1. ferroelectric orthorhombic ZrO2, Mg substituting for Zr (Mg_{Zr}): the study of a defect (r2SCAN, along one configuration coordinate) defect luminescence FWHM at room temperature 1.18 eV, Huang-Rhys factor of the defect 66.2